- Mg-La-Ir compound Mg₄LaIr₂ (space group #136): DFT (PBEsol) (remark: without LO-TO splitting) highest phonon wavenumber at q = 0 (without LO–TO splitting) 344 cm-1
- Ca-Ir-Sn compound CaIrSn (space group #129): DFT (PBEsol) (remark: without LO-TO splitting) highest phonon wavenumber at q = 0 (without LO–TO splitting) 209 cm-1
- scandium cobalt antimonide (Sc₄CoSb) (space group #15): PET-OMat-S+D3(BJ) (machine-learned potential) (remark: without LO-TO splitting) highest phonon wavenumber at q = 0 (without LO–TO splitting) 270 cm-1
- Ni₆GeTe₂ (space group #107): SevenNet-l3i5 (machine-learned potential) (remark: without LO-TO splitting) highest phonon wavenumber at q = 0 (without LO–TO splitting) 265 cm-1
- IrSiTe (space group #14): DFT (PBEsol) (remark: without LO-TO splitting) highest phonon wavenumber at q = 0 (without LO–TO splitting) 484 cm-1
- niobium cobalt germanide (NbCoGe) (space group #186): MACE-MPA-0 (machine-learned potential) (remark: without LO-TO splitting) highest phonon wavenumber at q = 0 (without LO–TO splitting) 265 cm-1
- Co-Pt-Cu compound CoPt₃Cu₂ (space group #25): PET-OMat-S (machine-learned potential) (remark: without LO-TO splitting) highest phonon wavenumber at q = 0 (without LO–TO splitting) 239 cm-1
- TaNi2Al3 (space group P4/mmm): DFT (PBEsol) (remark: without LO-TO splitting) highest phonon wavenumber at q = 0 (without LO–TO splitting) 363 cm-1
- barium titanium selenide (Ba₂Ti₃Se₈) (space group #12): DFT (PBEsol) (remark: without LO-TO splitting) highest phonon wavenumber at q = 0 (without LO–TO splitting) 284 cm-1
- strontium yttrium platinum phosphide (SrYPt₂P₂) (space group #164): PET-OMAD-S (machine-learned potential) (remark: without LO-TO splitting) highest phonon wavenumber at q = 0 (without LO–TO splitting) 330 cm-1
- KMnVF6 (space group P312): DFT (PBEsol) (remark: without LO-TO splitting) highest phonon wavenumber at q = 0 (without LO–TO splitting) 486 cm-1
- tungsten rhenium selenide (WReSe₄) (space group #59): rVV10 (remark: without LO-TO splitting) highest phonon wavenumber at q = 0 (without LO–TO splitting) 262 cm-1
- V3WAl2C2 (space group P3m1): DFT (PBEsol) (remark: without LO-TO splitting) highest phonon wavenumber at q = 0 (without LO–TO splitting) 710 cm-1
- magnesium zinc selenide (MgZn₄Se₅) (space group #82): PET-OMat-S (machine-learned potential) (remark: without LO-TO splitting) highest phonon wavenumber at q = 0 (without LO–TO splitting) 277 cm-1
- Y₆C₂NTe₃ (space group #12): PET-OMAD-S (machine-learned potential) (remark: without LO-TO splitting) highest phonon wavenumber at q = 0 (without LO–TO splitting) 408 cm-1
- Mg-Pd-Ag compound MgPd₂Ag₆ (space group #12): MACE-MPA-0 (machine-learned potential) (remark: without LO-TO splitting) highest phonon wavenumber at q = 0 (without LO–TO splitting) 214 cm-1
- barium gold germanide (Ba₃Au₂Ge₄) (space group #12): DFT (PBEsol) (remark: without LO-TO splitting) highest phonon wavenumber at q = 0 (without LO–TO splitting) 216 cm-1
- Fe-Co-Pt-Ni compound Fe₅Co₃PtNi (space group #99): EAM (force field) (remark: doubtful: it relaxed to a cell whose proportions differ from the given one's by over 8%; without LO-TO splitting) highest phonon wavenumber at q = 0 (without LO–TO splitting) 287 cm-1
- La2Au2Al (space group P4/mbm): DFT (PBEsol) (remark: without LO-TO splitting) highest phonon wavenumber at q = 0 (without LO–TO splitting) 165 cm-1
- copper gold oxide (CuAuO₂) (space group #194): DFT (PBEsol) (remark: doubtful; without LO-TO splitting) highest phonon wavenumber at q = 0 (without LO–TO splitting) 593 cm-1
- Ta-Nb-Ru compound Ta₂NbRu₃ (space group #123): PET-MAD-S 1.6 (machine-learned potential) (remark: without LO-TO splitting) highest phonon wavenumber at q = 0 (without LO–TO splitting) 177 cm-1
- BaCuAs (space group P213): DFT (PBEsol) (remark: without LO-TO splitting) highest phonon wavenumber at q = 0 (without LO–TO splitting) 215 cm-1
- Mg-Mn-Pd compound Mg₄MnPd₅ (space group #123): DFT (PBEsol) (remark: not the ground state; without LO-TO splitting) highest phonon wavenumber at q = 0 (without LO–TO splitting) 303 cm-1
- Ni-Ag-Cu-Al compound NiAgCu₂Al₆ (space group #8): PET-OMat-S (machine-learned potential) (remark: without LO-TO splitting) highest phonon wavenumber at q = 0 (without LO–TO splitting) 370 cm-1
- In₂Ga₂SSe₃ (space group #6): rev-vdW-DF2 (remark: without LO-TO splitting) highest phonon wavenumber at q = 0 (without LO–TO splitting) 288 cm-1
- Mg₃SeTe₂ (space group #9): PET-MAD-S 1.6 (machine-learned potential) (remark: without LO-TO splitting) highest phonon wavenumber at q = 0 (without LO–TO splitting) 294 cm-1
- VMoSi (space group P-62m): DFT (PBEsol) (remark: without LO-TO splitting) highest phonon wavenumber at q = 0 (without LO–TO splitting) 498 cm-1
- Ti-Ir-Al compound TiIr₄Al₅ (space group #123): DFT (PBEsol) (remark: without LO-TO splitting) highest phonon wavenumber at q = 0 (without LO–TO splitting) 446 cm-1
- Cd4ZnSe5 (space group R3m): Stillinger-Weber (force field) (remark: without LO-TO splitting) highest phonon wavenumber at q = 0 (without LO–TO splitting) 310 cm-1
- SrAg₂SbAs (space group #129): DFT (PBEsol) (remark: without LO-TO splitting) highest phonon wavenumber at q = 0 (without LO–TO splitting) 179 cm-1
- Ta-Ru-Al compound Ta₃Ru₄Al (space group #123): MACE-MPA-0 (machine-learned potential) (remark: without LO-TO splitting) highest phonon wavenumber at q = 0 (without LO–TO splitting) 339 cm-1
- Mg-La compound Mg₈La (space group #139): DFT (PBEsol) (remark: without LO-TO splitting) highest phonon wavenumber at q = 0 (without LO–TO splitting) 236 cm-1